TiNbNi (space group Ima2, no. 46) was studied in optB86b-vdW, where its theoretical band gap equals 0.0 eV. Within HSE06, V2Ir3Zn (space group P4/mmm) is found to have a theoretical band gap of 0.0 eV. Within vdW-DF2, La₃RhZn₃SnGe (space group P6̄, no. 174) is found to have a theoretical band gap of 0.0 eV. A (100) film of TiPdNiAu (ca. 8 Å thick) was studied in HSE06, where its theoretical band gap equals 0.0 eV. The (110) face of Pt₃AuZn₂ (space group P4/mmm, no. 123) (film 8.0 angstroms in thickness) was studied in HSE06, where its theoretical band gap equals 0.0 eV. Within HSE06, Hf₄TaN₄ (space group I4/m, no. 87) is found to have a theoretical band gap of 0.0 eV. Within HSE06, the (001) face of Ti₃Ni₂Si₄ (space group C2/m, no. 12) (film 20.4 angstroms in thickness) is found to have a theoretical band gap of 0.0 eV. The (001) surface of ZnMoO4 (space group P2/c) (9.7 Å film) was studied in HSE06, where its theoretical band gap equals 4.7 eV. Measurements on bulk ZnMoO4 (wolframite, P2/c) find a band gap of 3.22 eV.